* near-interface V_Si at SiO₂/4H-SiC(11-20), 0.7 Å into the 4H-SiC from interface 1, at a site bonded to 3 C + 1 O: r²SCAN (remark: one site in one model; the defect moves or rebonds away from this site; includes a wider rearrangement of the stack; the same calculation in HSE06 missed its lab check) effective electron correlation energy, U_eff, of the defect in charge state +1 1.29 eV
* monoclinic hafnia (#14), W_Hf–Sn_Hf, charge -2, spin 1, about C1 symmetry, nucleus: W with 7 O at 1.97 to 2.21 Å, part of the defect and with the most spin: PBEsol on HSE06 geometries (remark: transition-metal guests' couplings missed their lab check; much of the isotropic part may be the PAW potential's error; the PAW potential made test molecules' isotropic parts too large; the orbital term is left out, and may be large; the isotropic part lacks core polarization) tungsten-183 isotropic HFCC -110 MHz
* the aqueous cleavage of the Ti-N bond of TiF3-NHTi(OH)3 (a cluster model of the oxidised surface of a nitride of Ti) by HO2⁻ (keeping its O-O bond), 3 further explicit waters, etchant at 1 mol/L, a path on which the metal first binds the new group: ωB97M-V/C-PCM//B3LYP-D4 (remark: this method missed its lab check; includes the metal's uptake of water; the metal may hold too few waters; forms with a further bridge, which can be much lower, were left out) reactant-complex free energy at 25 °C, referenced to the free reactants -159.6 kJ mol⁻¹, free energy of the Ti–O bond-forming transition state TS1 relative to the isolated reactants at 25 °C -122.6 kJ mol⁻¹, free-energy difference at 25 °C (first intermediate, with the bond intact and a non-water entering group attached to the metal, minus separated reactants) -142.3 kJ mol⁻¹, free energy of the hydrogen-transfer transition state TS2 with respect to the isolated reactants at 25 °C -126.1 kJ mol⁻¹, second-intermediate free energy referenced to the free reactants (bond not yet broken, entering group other than water bonded to the metal, 25 °C) -159.4 kJ mol⁻¹, ΔG(TS3, 2 H transfers) vs. separated reactants at 25 °C -155.8 kJ mol⁻¹
* La atom occupying an Cu site in amorphous Cu₅₀Ta₅₀, mean over sites: r²SCAN (remark: not checked against measurements; a learned potential made the glass; some hops differ from the host atom's; only 2 sites gave a value; sites were chosen for an easy hop of the host's atom) binding energy to a neighboring Cu vacancy (positive = attractive) 1.11 eV
* tetragonal rutile stannic oxide, In_Sn center, charge 0, spin 1/2, about Cs symmetry, nucleus: Sn with 6 O at 2.04 to 2.07 Å, 4.74 Å from the atom with the most spin: HSE06 Voronoi spin population of the atom 0.000 electrons
* zinc blende gallium antimonide, Hᵢ center, charge +1, C3v symmetry: r²SCAN defect bond length d_H-Sb from a single-k-point calculation in the 64-site supercell 1.770 Å, net μ_spin 0 μB
* Si(111) whose top-layer Si atoms each carry one Cl, etch step (*Si)2SiCl2 → the surface without it + SiCl2(g) (SiCl2 leaving; once the site has reacted with 1 Cl2), 1.15 nm² cell: RPBE//r²SCAN+rVV10 (remark: r2SCAN+rVV10 missed its lab check on desorption; an adsorbed atom starts beneath the surface; includes the strain of a crowded layer; other bonds change too) energy change on desorption of the gaseous product -0.40 eV
* GaN(0001) at an Cl coverage of 3/4 relative to the outermost Ga atoms, one impact of a neutral 50 eV Ar atom, incident along the normal, on a line that passes 1.42 Å from Cl 1.8 Å above the top and 0.16 Å from Ga 0.1 Å below the top, slab at 0 K: PBEsol molecular dynamics (remark: not checked against measurements; one trajectory, not a mean) number of the slab's bonds left broken between the atoms that remain, after relaxing 6, number of new bonds in the slab between the atoms that remain, after relaxing 4
* amorphous InZnO_x (In/Zn = 1/3), Zn atom (bonded to 4 O; 3.31 Å from the defect) at an O vacancy holding one H (charge +1; as H on metal; the missing O was bonded to 1 In and 3 Zn; nearest metals Zn at 1.8 Å, Zn at 2.0 Å, In at 2.4 Å, Zn at 2.5 Å and Zn at 3.0 Å): HSE06 on r²SCAN geometries (remark: such values missed their lab check; a learned potential made the glass) ⁶⁷Zn quadrupolar coupling constant C_Q 17.8 MHz
* β-gallium(III) oxide (#12), S_O–Li_Ga, charge +1, spin 1/2, on the Ga site with 4 O at a mean 1.84 Å and the O site with 3 Ga at a mean 1.91 Å, about C1 symmetry, nucleus: O with 1 Li at 1.79 Å and 2 Ga at 1.79 to 1.84 Å, 2.78 Å from the atom with the most spin: DD-PBE0 on HSE06 geometries (remark: this charge is never the stable one) isotropic ¹⁷O HFCC -8.62 MHz, electron–nuclear dipolar coupling constant T for ¹⁷O (A∥ = A_iso + 2T) -5.12 MHz, ¹⁷O quadrupole coupling constant -5.75 MHz, Voronoi spin population of the atom 0.030 electrons
* amorphous indium gallium zinc oxide with an atomic ratio of In:Ga:Zn = 1:4:1, Zn atom (neighbours O at 1.90, 1.94, 1.96 and 2.00 Å; nearest metal Ga at 2.88 Å), defect-free, quenched sample 6: r²SCAN (remark: not checked against measurements; a learned potential made the glass) Zn 1s XPS binding energy shift (initial-state approximation) referenced to the mean of all Zn sites in the defect-free film -0.05 eV
* polar orthorhombic (Pca21) Hf0.5Zr0.5O2 with La on 6.25% of the cation sites, compensating vacancies on 1.56% of the O sites and uncompensated vacancies on 3.12% of the O sites, stress-free, one quasi-random Hf15Zr15La2O61 cell, uniform polarization reversal with oxygen crossing the cation planes, through Pbcm: r²SCAN+rVV10 cell volume per cation at the saddle point 33.28 Å³, calculated band gap (at the transition state) 0.90 eV
* HZO (#7), V_Hf center, net spin 1 μB at charge -1 and 0 μB at charge -2: HISS (remark: the host also self-traps holes; such values missed their lab check) vertical emission energy for radiative capture of a hole by the defect in charge state -2 0.77 eV, vertical photoionization energy for hole emission from charge state -1 4.13 eV
* SiO₂ on (001)-oriented Si, Si dangling bond (backed by three Si, a centre of the Pb family) near the interface, 0.9 Å into the Si from interface 1, total charge 0, reaction: Si-H + H2O → Si-OH + H2: RPBE (remark: one path at one site in one model; the reactants have a lower arrangement; not checked against measurements) activation energy of the forward reaction 1.13 eV, energy of the final state relative to the initial state -0.76 eV
* SiO₂ on polar-face GaN, Si atom (bonded to 3 O at 1.56 Å; 2.1 Å from the defect's centre; 3.9 Å into the amorphous SiO2 from the interface at the Ga face (0001) of GaN) at an O vacancy (charge +2; 2.5 Å into the amorphous SiO2 from the interface at the Ga face (0001) of GaN) in a stack: r²SCAN ΔSCF on HSE06 geometries (remark: atoms' shifts narrowly missed their lab check; one small model of the interface; a bond of the stack has broken; this charge may be bound only by the small cell; the frozen core made Si's shifts 12% too large in test molecules) Si 2p BE shift vs. the same atom without the defect 2.51 eV
* OH on Rh(100), 1.16 nm² cell: rev-vdW-DF2 mean reaction energy per adsorbate for forming the adlayer from H₂O(g) and H₂(g), at 0.9 nm⁻² -0.31 eV, mean reaction energy per adsorbate for forming the adlayer from H₂O(g) and H₂(g), at 3.4 nm⁻² -0.55 eV, mean reaction energy per adsorbate for forming the adlayer from H₂O(g) and H₂(g), at 6.9 nm⁻² -0.54 eV, mean reaction energy per adsorbate for forming the adlayer from H₂O(g) and H₂(g), at 10.3 nm⁻² -0.32 eV, mean reaction energy per adsorbate for forming the adlayer from H₂O(g) and H₂(g), at 12.0 nm⁻² -0.24 eV, mean reaction energy per adsorbate for forming the adlayer from H₂O(g) and H₂(g), at 13.8 nm⁻² -0.17 eV
* F(ads) on the Ru (10-10) facet, 1.4 F atoms/nm², most stable site: RPBE on rescaled rev-vdW-DF2 geometries (remark: the same calculation in rev-vdW-DF2 missed its lab check on pure metals) adsorption energy of F referenced to gaseous HF minus ½ H₂, negative if exothermic -0.40 eV
* amorphous In2O3, In atom (bonded to 6 O; 3.64 Å from the defect) at an O vacancy holding one H (charge +1; as H on metal; the missing O was bonded to 3 In; nearest metals In at 2.1 Å, In at 2.2 Å, In at 2.3 Å, In at 3.1 Å and In at 3.2 Å): HSE06 on r²SCAN geometries (remark: such values missed their lab check, which had only other elements; a learned potential made the glass; the sign means little, as η is near 1) ¹¹⁵In quadrupolar coupling constant C_Q -297 MHz
* β-Si₃N₄(0001) (NH₂: 6.0 nm⁻², NH: 6.0 nm⁻²), band of the antisymmetric Si-N stretch of NH2 bonded to two Si (one mode per cell) at the reacting site after the step N-MoCl4* + NH3 → N-MoCl3(NH2)* + HCl (earlier: MoCl5 binds at N-H and loses Cl as HCl; one surface proton had also moved), 1.5 nm² cell: r²SCAN+rVV10 (remark: the product may have lower forms) d_avg of the bonds involved in the stretching mode 1.823 Å, axial component of the bond's Cartesian interatomic force constant 9.9 eV/Å²
* reaction Ni(CH2CHCH2)(Cp)* → Ni(Cp)* + CH2CHCH2* on Ni-terminated δ-Ni2Si(100) (axes b < a < c): harmonic transition-state theory on optB88-vdW//rev-vdW-DF2 (remark: the same calculation in rev-vdW-DF2 missed its lab check on barriers; an adsorbate's ring lies on the surface, and has nearly left its metal; the saddle is mainly another motion than the bond's breaking) log10(k1/s⁻¹), forward step, T = 200 °C 11.4, log10(k1/s⁻¹), forward step, T = 300 °C 11.7, log10(k1/s⁻¹), forward step, T = 400 °C 11.9
* Al–CH₃CH(CH₂)CH₃ bond cleavage in Al(CH₃CH(CH₂)CH₃)Br* to AlBr* + CH₃CH(CH₂)CH₃* on the Al-terminated (110) surface of D023-ZrAl₃: optB88-vdW//rev-vdW-DF2 (remark: the same calculation in rev-vdW-DF2 missed its lab check) Ea from the adsorbed reactant 0.49 eV
* hydroxylated wurtzite ZnO(10-10) with 3.0 on-top OH, 3.0 μ-OH and 3.0 H₂O per square nanometre, Cl atom (in Cl3Ti; bonded to Ti; one of 3 alike) of the adsorbed product of the step O-H* + TiCl4 → O-TiCl3* + HCl, coverage 0.75 per nm²: r²SCAN ΔSCF on r²SCAN+rVV10 geometries (remark: its lab check passed, but had no case like this; the product may have lower forms) Cl 2p3/2 binding energy (referenced to the vacuum level of the adsorbate-free surface, calibrated to one measured line) 202.52 eV
* amorphous indium gallium zinc oxide with an atomic ratio of In:Ga:Zn = 2:3:1, Ga atom (bonded to 5 O; 2.64 Å from the defect) at interstitial H (charge -1; as a hydroxyl; nearest metals Zn at 2.4 Å, Ga at 2.6 Å, In at 2.7 Å, In at 2.8 Å and Ga at 3.0 Å): LAK on r²SCAN geometries (remark: such values missed their lab check; a learned potential made the glass; it may ionize in a larger cell; metals trap two of the electrons, and in HSE06 such forms are almost never as stable as charge +1; the sign means little, as η is near 1) ⁷¹Ga QCC (C_Q) 10.8 MHz
* hydroxylated hexagonal La2O3(0001), with 10.0 OH per nm², reaction O-H* + O-AlEt2* → (O)2AlEt* + C2H6 (later ligand exchange; following O-H* + AlEt3 → O-AlEt2* + C2H6; the grafted Al is bonded to one O and one OH of the surface), 1.20 nm² cell: r²SCAN+rVV10 (remark: other bonds change too) ZPVE correction to the activation barrier -0.10 eV